Calculated properties

Task: estimate the DFT (r2SCAN) result for the point defect O_As in zinc-blende boron arsenide (net charge +1, off-centre O in the optimised geometry).
Answer: interatomic distance from O to each of its 2 nearest B among the neighbours of O and of its original site 1.48 Å, longitudinal force constant between O and each of the 2 nearest B atoms neighboring it or its starting site 11.1 eV/Å², distance r(O–B) to the 3rd–4th nearest B (counting atoms neighbouring O or its initial position) 2.79 Å and radial force constant for the 3rd to 4th shortest O–B contacts (counting B atoms neighbouring O or its unrelaxed site) -1.2 eV/Å²